DFT results

When an isolated sheet of GeBiSbTe4 in R3m (1-layer slab) is calculated with rVV10 (remark: doubtful), the ionisation energy is 5.27 eV.
We ran HSE06@PBE on the (010) surface of K2Au2GeSe4 in Fddd (14.0 Å film) and found that its ionisation energy is 5.77 eV.